According to PBEsol, SrPtSnSiGe (space group P4mm, #99) (superlattice, 2/2 stacking) has a formation energy per atom of -0.66 eV/atom.